Computed values

DFT-r2SCAN predicts that Ti₂Rh (I4/mmm, no. 139) (ε_[001] = -3%, uniaxial) has a density of states within about 0.2 eV of the Fermi energy of 0.464 states/eV per atom, an average electron speed at the Fermi level of 4.072 10⁵ m/s, an energy difference ΔE with respect to the unstrained lattice of 8.616 meV/atom and a uniaxial stress (tension positive) of -6.093 GPa.
BEEF-vdW predicts that Sr₂AgMg (Amm2, no. 38) (cell parameters taken from Sr₂AgZn) has a density of states within about 0.2 eV of the Fermi energy of 0.753 states/eV per atom and an average electron speed at the Fermi level of 4.163 10⁵ m/s.
TPSS predicts that Fe₂PtPd (P4/mmm, no. 123) (+1.6% isotropic strain within the (001) plane) has a density of states within about 0.2 eV of the Fermi energy of 0.714 states/eV per atom, an average electron speed at the Fermi level of 4.156 10⁵ m/s, a spin polarisation of the electronic states near the Fermi level of -60.21 % and a largest local spin magnetic moment μ_spin of 3.029 μ_B.
rVV10 predicts that TiPt2Se5Te (Cm) has a density of states within about 0.2 eV of the Fermi energy of 0.221 states/eV per atom, a Hill-averaged shear modulus GH of 13.03 GPa, an isotropic Young's modulus in the Voigt–Reuss–Hill (VRH) scheme of 35.00 GPa and an isotropic Poisson ratio (VRH) of 0.343.
DFT-PBEsol predicts that rock-salt bismuth monoselenide has a density of states within about 0.2 eV of the Fermi energy of 0.708 states/eV per atom and an average electron speed at the Fermi level of 9.994 10⁵ m/s.
DFT-PBEsol gives BaAlAu₂Zn (I-4m2, no. 119) a density of states within about 0.2 eV of the Fermi energy of 0.531 states/eV per atom, a Hill-averaged shear modulus GH of 16.38 GPa, an isotropic Young's modulus in the Voigt–Reuss–Hill (VRH) scheme of 45.51 GPa, a C11 of 94.56 GPa, a C12 of 53.14 GPa and a C13 of 60.33 GPa.
DFT-HSE06 predicts that ordered Al₀.₅Ga₀.₅ (P-6m2, no. 187) has a density of states within about 0.2 eV of the Fermi energy of 0.336 states/eV per atom.
DFT (LDA) predicts that TiSSe (P21/m) has a density of states within about 0.2 eV of the Fermi energy of 0.242 states/eV per atom.
DFT-HSE06 gives HfVGa (Imma, no. 74) a density of states within about 0.2 eV of the Fermi energy of 0.680 states/eV per atom.
DFT-PBEsol predicts that MnSe2 (P63/mmc) (remark: not the ground state; doubtful) has a density of states within about 0.2 eV of the Fermi energy of 0.601 states/eV per atom.
DFT-r2SCAN predicts that Sr₂YScAg₄Zn₂ (C222, no. 21) has a density of states within about 0.2 eV of the Fermi energy of 0.836 states/eV per atom.
WC gives VIr₃ (P6₃/mmc, no. 194) (remark: doubtful) a density of states within about 0.2 eV of the Fermi energy of 0.390 states/eV per atom.
DFT (LDA) gives CuSnSb (P3m1, no. 156) a density of states within about 0.2 eV of the Fermi energy of 0.419 states/eV per atom and an average electron speed at the Fermi level of 10.32 10⁵ m/s.
DFT-PBEsol predicts that cubic niobium carbide (-1% isotropic strain within the (110) plane) has a density of states within about 0.2 eV of the Fermi energy of 0.354 states/eV per atom, an average electron speed at the Fermi level of 8.214 10⁵ m/s, a ħω_p (directional average) of 7.640 eV, a product of resistivity and electron mean free path, averaged over directions of 7.040 10⁻¹⁶ Ω m², an energy difference ΔE with respect to the unstrained lattice of 4.389 meV/atom and an average of the two in-plane principal stresses (tension taken as positive) of -6.607 GPa.
DFT-r2SCAN gives AuAs (Imma, no. 74) (cell parameters taken from AuP) a density of states within about 0.2 eV of the Fermi energy of 0.014 states/eV per atom.
DFT-r2SCAN predicts that Sn₂Si₂CGe₃ (Pmm2, no. 25) has a density of states within about 0.2 eV of the Fermi energy of 0.111 states/eV per atom, a Hill-averaged shear modulus GH of 48.50 GPa, an isotropic Young's modulus in the Voigt–Reuss–Hill (VRH) scheme of 121.2 GPa, an isotropic Poisson ratio (VRH) of 0.249, a calculated Vickers hardness (empirical relation) of 7.323 GPa and a longitudinal sound velocity vl (polycrystalline) of 5.341 km s⁻¹.
DFT-HSE06 predicts that La₂PtCu (Amm2, no. 38) (ε_biax = -3.6% in the (100) plane, all other strains zero) has a density of states within about 0.2 eV of the Fermi energy of 0.718 states/eV per atom, an average electron speed at the Fermi level of 4.416 10⁵ m/s, an energy difference ΔE with respect to the unstrained lattice of 29.93 meV/atom and an average of the two in-plane principal stresses (tension taken as positive) of -5.738 GPa.
DFT-r2SCAN predicts that MgGa₃ (Pm-3m, no. 221) has a density of states within about 0.2 eV of the Fermi energy of 0.324 states/eV per atom, an average electron speed at the Fermi level of 13.29 10⁵ m/s, a Hill-averaged shear modulus GH of 14.18 GPa, an isotropic Young's modulus in the Voigt–Reuss–Hill (VRH) scheme of 39.43 GPa, a C11 of 81.48 GPa and a C12 of 49.33 GPa.
DFT-PBEsol gives IrClBr3 (Cc) a density of states within about 0.2 eV of the Fermi energy of 1.122 states/eV per atom and a largest local spin magnetic moment μ_spin of 0.000 μ_B.
AM05 predicts that Mg₂ZnTe₃ (P-3m1, no. 164) has a density of states within about 0.2 eV of the Fermi energy of 0.218 states/eV per atom.
HSE03+SOC gives BaPtIrGe₂ (I-4m2, no. 119) a density of states within about 0.2 eV of the Fermi energy of 0.346 states/eV per atom.
revTPSS gives CaTiPt₂Ge (I-4m2, no. 119) a density of states within about 0.2 eV of the Fermi energy of 0.718 states/eV per atom.
DFT-PBEsol gives Si₇C (Amm2, no. 38) (-3% isotropic strain within the (010) plane) a density of states within about 0.2 eV of the Fermi energy of 0.155 states/eV per atom, an energy difference ΔE with respect to the unstrained lattice of 17.14 meV/atom and an average of the two in-plane principal stresses (tension taken as positive) of -4.993 GPa.
DFT-r2SCAN predicts that Ni2CuIn (P4/mmm) has a density of states within about 0.2 eV of the Fermi energy of 0.338 states/eV per atom, a ħω_p (directional average) of 4.517 eV, a ħω_p,ab of 3.858 eV, a c-axis Drude plasma frequency of 5.608 eV, a product of resistivity and electron mean free path, averaged over directions of 15.60 10⁻¹⁶ Ω m² and a ρ0λ within the basal plane of 20.57 10⁻¹⁶ Ω m².